Simulation summary

We ran r²SCAN on a Ti-on-Sc substitution (Ti_{Sc}) in Pd₄Sc₂LaMg (R3̄m, no. 166) (1/8 substitution) and found that its length of lattice vector a is 4.535 Å, its lattice parameter c is 26.52 Å, its mean dopant–neighbour distance over the 7 closest atoms is 2.674 Å and its ΔV_atom/V_atom is -0.670 %.
We ran r²SCAN on Ag₃CuCs₄O₄ (Fmm2, no. 42) (remark: doubtful) and found that its m_h* (harmonic average over directions) is 3.539 mₑ.
When a Si-on-Ga substitution (Si_{Ga}) in Al₅GaLa₂ (Amm2, no. 38) (1/4 substitution) is calculated with vdW-DF3-opt2 (remark: doubtful), the energy of substitution is 0.01 eV.
When Sn₄HfS₂Se₈ (P3m1, no. 156) is calculated with r²SCAN+D3(BJ), the length of lattice vector a is 3.778 Å and the lattice parameter c is 30.84 Å.
When ZrHf₂N₂(112̄0) (R3m, no. 160) (8.0-Å-thick slab) is calculated with GGA-PBEsol, the DOS near E_F (about ±0.2 eV) is 0.720 states/eV per atom.
When a Cl-on-S substitution (Cl_{S}) (site 3 of 4) in PbCuAsS₃ (Pmn2₁, no. 31) (1/12 substitution) is calculated with MS0, the calculated largest energy gap near the Fermi level is 0.589 eV and the calculated energy gap between occupied and unoccupied states is 0.589 eV. Measurements on undoped PbCuAsS3 (Pmn21) find a band gap of 1.33 eV (295 K).
We ran GGA-PBEsol on a Ga-on-Pt substitution (Ga_{Pt}) in PtTiSr₂O₆ (I4/m, no. 87) (1/4 substitution) and found that its energy of substitution is -3.09 eV.
When a (100) surface slab of SnHfSc (~8 Å thick ({110} of the parent tetragonal lattice), outermost Sc replaced by Lu) is calculated with MS1, the DOS near E_F (about ±0.2 eV) is 0.899 states/eV per atom.
We ran HSE on AgRb₅As₂(112̄0) (R3̄m, no. 166) (8.9-Å-thick slab) and found that its ionization energy is 2.63 eV.
When Mo₄BSi(101) (P4/mcc, no. 124) (9.2-Å-thick slab) is calculated with r²SCAN+SOC, the DOS near E_F (about ±0.2 eV) is 0.542 states/eV per atom.
When Ti₂ZrN₃ (C2/m, no. 12) is calculated with r²SCAN, the V/N is 10.5 Å^3/atom.
We ran HSE on Al₂Pt₃La (Cmcm, no. 63) (remark: doubtful: it includes the strain energy of another functional's geometry) and found that its formation energy from the elements is -1.23 eV per atom.
We ran GGA-PBEsol on CaRbCO₃F (P6̄m2, no. 187) and found that its elastic tensor component C33 is 105.5 GPa, its elastic tensor component C44 is 20.71 GPa, its ν_VRH is 0.291, its polycrystalline P-wave velocity is 5.284 km s⁻¹, its aggregate shear-wave velocity V_S is 2.867 km s⁻¹ and its Debye temperature derived from elastic moduli is 388.1 K.
We ran HSE on a (001) surface slab of Sc₅Si₂Te₂ (≈11-Å-thick layer with the outermost Sc substituted by Ga, indices in the ordered crystal's lattice basis) and found that its work function Φ is 4.05 eV.
We ran r²SCAN on Cd₂STe (I4̄2d, no. 122) and found that its K_0 is 49 GPa.
We ran PET-OMAD-S (machine-learned potential) on CuNb₂Si₂(100) (Immm, no. 71) (5.5-Å-thick slab) and found that its specific surface energy is 2.50 J m⁻².
When a neutral Zr vacancy (V_{Zr}) (site 2 of 2) in Cr₂Zr₃N₅ (C2/m, no. 12) (calculated in a cell of 30 atoms) is calculated with HISS, the cell spin magnetic moment is 15 μB and the maximum local spin moment is 2.597 μB.
We ran r²SCAN on In substituting for Al in Ca3Al2As4 (C2/c) (1 in 8) and found that its length of lattice vector a is 13.01 Å, its unit cell dimension b is 10.15 Å, its lattice parameter c is 6.678 Å, its mean dopant–neighbour distance over the 4 closest atoms is 2.621 Å and its ΔV_atom/V_atom is 1.263 %.
We ran HSE on a neutral C interstitial (Cᵢ) in Si₅C₃ (P3m1, no. 156) (calculated in a cell of 32 atoms) and found that its DOS near E_F (about ±0.4 eV) is 0.108 states/eV per atom.
We ran rev-vdW-DF2 on CuAu₄ (I4/mmm, no. 139) and found that its DOS near E_F (about ±0.2 eV) is 0.277 states/eV per atom.
We ran MGGAC on a neutral Sb vacancy (V_{Sb}) in Pd₃Ca₂Sb₂ (C2/m, no. 12) (calculated in a cell of 28 atoms) and found that its DOS near E_F (about ±0.4 eV) is 0.365 states/eV per atom.
We ran PET-OMat-S (machine-learned potential) on the (11-20) surface of MgPbS2 (R-3m) (7.8 Å film) and found that its specific surface energy is 0.33 J m⁻².
We ran MVS on a (110) surface slab of MoTiC (roughly 8 angstroms thick) and found that its work function Φ is 3.32 eV.
When KN₃(101̄0) (R3̄m, no. 166) (10.7-Å-thick slab) is calculated with PBEsol+D3(BJ), the ionization energy is 3.88 eV.
We ran MVS on UPAs(100) (P4/nmm, no. 129) (9.5-Å-thick slab) and found that its magnetization M is 0.57 μ_B/atom.
When Zn₂HgCdSe₄ (Pm, no. 6) is calculated with r²SCAN, the length of lattice vector a is 6.909 Å, the unit cell dimension b is 4.158 Å and the lattice parameter c is 7.193 Å.
When Zn₅CdSeTe₅ (P3m1, no. 156) is calculated with r²SCAN, the calculated largest energy gap near the Fermi level is 1.452 eV and the calculated energy gap between occupied and unoccupied states is 1.452 eV.
When a (110) film of ScPt2In (about 7 Å thick, with Sn for the outermost In) is calculated with GGA-PBEsol, the mean nearest-neighbor separation is 2.758 Å, the out-of-plane distance between the outermost atoms is 5.265 Å and the nearest-neighbour distance from a substitution site to the rest of the slab is 2.866 Å.
When Hf3N (P6322) is calculated with GGA-PBEsol, the K_0 is 166 GPa.
We ran GGA-PBEsol on the (110) surface of RhPdNiAl (F-43m) (6.3 Å film) and found that its DOS near E_F (about ±0.2 eV) is 1.044 states/eV per atom, its spin polarization near the Fermi level is -56.94 % and its maximum local spin moment is 0.722 μB.
We ran HSE on ZnCaO₂ (Pnma, no. 62) and found that its calculated largest energy gap near the Fermi level is 3.749 eV and its calculated energy gap between occupied and unoccupied states is 3.749 eV.
We ran PET-OMAD-S (machine-learned potential) on Ag₂AuMg₃ (P4/mmm, no. 123) and found that its formation energy from the elements is -0.36 eV per atom.